First-principles data

α-cristobalite SiO2(101) with 4.9 single silanols per nm², loss peak (mostly the O-H stretch of hydrogen-bonded OH bonded to Hf) in the infrared difference spectrum (after less before, reacting groups only, field normal to the surface, 20 cm-1 line width) of the step O-Hf(C5H5)(OH)2* + H2O → O-Hf(OH)3* + CpH (earlier: HfCp(NMe2)3 binds at O-H and loses NMe2 as HNMe2, then H2O replaces the grafted group's NMe2 with OH, releasing HNMe2 (twice)), 1.6 nm² cell by r2SCAN+rVV10 (remark: such values missed their lab check in r2SCAN+rVV10; the product may have lower forms) => harmonic frequency 3668 cm^-1